| formula | symmetry | case | functional | remark | result |
|---|---|---|---|---|---|
| polar orthorhombic (Pca21) ZrO$_{2}$ with Y on 6.25% of the cation sites and Cl on 3.12% of the anion sites | - | fully relaxed, one Zr$_{30}$Y$_{2}$O$_{62}$Cl$_{2}$ special quasirandom structure (SQS), single-domain, x_1 along the long axis and x_3 along P, with P referenced to fluorite | r²SCAN | not checked against measurements | piezoelectric constant d33 -3.2 pm/V; piezoelectric constant d31 -4.2 pm/V; piezoelectric constant d32 -3.7 pm/V; piezoelectric constant d15 -4.2 pm/V; piezoelectric constant d24 8.4 pm/V; piezoelectric constant d33,f of a clamped film (along c) -5.49 pm/V |
| Ruddlesden-Popper-type Sr$_{5}$Ti$_{4}$O$_{13}$ with 1 La and 1 Sc substituting for Sr and Ti, respectively, per 2 formula units | - | lowest-energy ordering found, relaxed to zero stress, SG P1, in-plane axes of the ideal Ruddlesden-Popper cell labeled a ≤ b | PBEsol | the same calculation in r2SCAN+rVV10 missed its lab check; the cell is polar, so this may be a frozen ferroelectric's response | soft-mode frequency along a 89 cm-1; soft-mode frequency along b 100 cm-1; soft-mode frequency along c 286 cm-1; soft-mode share of the ionic permittivity along a 0.15; soft-mode share of the ionic permittivity along b 0.12; soft-mode share of the ionic permittivity along c 0.22 |
| initially clean Au(111) after adsorption of 13.7 Cl atoms per nm² | - | reaction 1/2 Cl2(g) → Cl(surface), A = 0.87 nm² per surface cell | r2SCAN+rVV10 | this method missed its lab check; a rebuilt layer, which a real surface needn't reach | mean reaction energy (from zero up to this coverage) -0.89 eV; mean reaction energy (from 10.3 per nm² up to this coverage) -0.56 eV |
| α-cristobalite SiO$_{2}$(101) with a single-silanol density of 4.9 nm⁻² | - | band of the antisymmetric deformation of CH3 bonded to Al (4 modes per cell) at the reacting site after the step Hf-O-H* + AlMe3 → Hf-O-AlMe2* + CH4 (earlier: HfCl4 binds at O-H and loses Cl as HCl, then H2O replaces the grafted group's Cl with OH, releasing HCl (three times)), A$_{cell}$ = 1.6 nm² | r2SCAN+rVV10 | not checked against measurements; the product may have lower forms | infrared intensity (per cell, field normal to the surface) 0.7 km/mol |
| a-InGaZnO (In:Ga:Zn = 1:4:1) | - | O atom (bonded to 2 In, 1 Ga and 1 Zn; 2.46 Å from the defect) at interstitial H (charge +1; as a hydroxyl; nearest metals Zn at 2.4 Å, In at 2.7 Å, In at 2.8 Å, Zn at 2.9 Å and Ga at 3.2 Å) | r²SCAN | not checked against measurements; a learned potential made the glass; without the cell's charged background, about 0.2 eV higher per unit of positive charge; with the core hole its sign may differ | initial-state O 1s binding-energy shift (relative to its element's mean in the defect-free film) 0.28 eV; initial-state O 1s binding-energy shift (relative to the same atom without the defect) 0.17 eV |
| GaF$_{3}$(01$\bar{1}$2) at its fivefold site | - | reaction Ga(tfac)* + 2 F* → Ga vacancy + GaF2(tfac)(g) (tfac = trifluoroacetylacetonate) at a top Ga atom (originally bonded to 5 F), A = 2.01 nm² per surface cell | ωB97M-V//r2SCAN+rVV10 | not checked against measurements | desorption energy of the etch product 4.85 eV |
| Si$_{3}$N$_{4}$ on (001)-oriented Si | - | Si vacancy (charge -2; 9.3 Å into the Si from the interface; nearest its centre are Si at 1.2 Å, Si at 2.1 Å and Si at 2.1 Å) in a stack | PBEsol on HSE06 geometries | atoms' shifts narrowly missed their lab check; one small model of the interface | initial-state Si 2p binding-energy shift caused by the defect (one atom 3.7 Å from the defect's centre) -0.38 eV; initial-state Si 2p binding-energy shift caused by the defect (one atom 3.8 Å from the defect's centre) -0.58 eV; initial-state Si 2p binding-energy shift caused by the defect (mean over 5 atoms 3.9 Å from the defect's centre) -0.59 eV; initial-state Si 2p binding-energy shift caused by the defect (one atom 4.2 Å from the defect's centre) -0.43 eV |
| Aurivillius-phase SrBi2Ta2O9 | Cmc21 | interstitial Mn | r²SCAN | - | Bader charge of the Mn atom (defect charge +7) 2.02 e; Bader charge of the Mn atom (defect charge +6) 2.02 e; Bader charge of the Mn atom (defect charge +5) 1.97 e; Bader charge of the Mn atom (defect charge +4) 1.88 e; Bader charge of the Mn atom (defect charge +3) 1.71 e; Bader charge of the Mn atom (defect charge +2) 1.56 e |
| Si | Fd$\bar{3}$m | As on an interstitial site at the Shockley partial with a 30° angle between Burgers vector and dislocation line, Burgers vector 1/6⟨112⟩, line along ⟨110⟩, glide plane (111), core structure: glide set, with its core atoms paired along the line, one defect per 15.4 Å of line | r²SCAN | not checked against measurements | transition level above the bulk valence band (0/-1, at the core) 0.46 eV; transition level above the bulk valence band (+3/0, in the bulk) 0.16 eV; transition level above the bulk valence band (0/-1, in the bulk) 0.51 eV |
| SiMe4 adsorbed on bare GaN(10-10) | - | coverage 1.01 × 10¹⁴ cm⁻², molecular state | ωB97M-V//r2SCAN+rVV10 | not checked against measurements | adsorption energy (negative if bound) -0.83 eV |
| zincblende Si$_{0.5}$Ge$_{0.5}$ | F$\bar{4}$3m | Au on the Si site, an ordered alloy, charge 0, spin 1/2, about Cs symmetry, nucleus: Au with 4 Ge at 2.43 to 2.51 Å, part of the defect, 2.5 Å from the atom with the most spin | HSE06 | transition-metal guests' couplings missed their lab check; not the lowest state that a search found; the ground state is unsure; sensitive to the k-mesh; rough, as it's sensitive to the k-mesh; the orbital term is left out, and may be large | isotropic ¹⁹⁷Au hyperfine coupling a -38.5 MHz; axial ¹⁹⁷Au hyperfine coupling b (A∥ = a + 2b) -17.6 MHz |
| tetragonal (P42/nmc) ZrO2 with Lu on 6.25% of the cation sites and compensating vacancies on 1.56% of the O sites | - | clamped to the polar phase's (111) plane at 0% biaxial strain, in its own lowest orientation, one quasi-random Zr30Lu2O63 cell | HSE06 on r2SCAN+rVV10 geometries | the same calculation in r2SCAN+rVV10 missed its lab check | energy relative to the polar Pca21 film 10.3 meV per formula unit |
| initially clean Rh(100) after adsorption of 20.9 Cl atoms per nm² | - | removal of one surface atom as RhCl(g), A = 1.15 nm² per surface cell | r2SCAN+rVV10 | not checked against measurements; a rebuilt layer, which a real surface needn't reach; an upper bound; r2SCAN+rVV10's magnetism here may be an artefact | removal energy (at the easiest site found, with any ligands taken from the surface) 5.13 eV |
| cassiterite (SnO$_{2}$) | - | Ca on the Sn site, lowest-energy configuration for each charge state | r²SCAN | not checked against measurements | relaxation volume (charge -2, Fermi level at the valence band top) 12.3 Å³; relaxation volume (charge -2, Fermi level at the conduction band bottom) -4.9 Å³; slope of the formation energy with tensile biaxial strain in the (001) plane (charge -2, Fermi level at the valence band top) -183 meV/%; slope of the formation energy with tensile strain under uniaxial stress along [100] (charge -2, Fermi level at the valence band top) -37 meV/% |
| Al(N(CH3)2)3I adsorbed on Al/Cu-terminated η2-CuAl(001) (axes b < c < a) | - | - | RPBE//rev-vdW-DF2 | the same calculation in rev-vdW-DF2 missed its lab check | formation energy (against Al(s), CH4(g), NH3(g), HI(g) and H2(g)) 4.02 eV |
| gas-phase dissociation SeCl(NHtBu) → Se(NHtBu) + Cl | - | - | ωB97M-V//ωB97X-D3(BJ) | not checked against measurements | bond dissociation energy at 0 K 2.54 eV |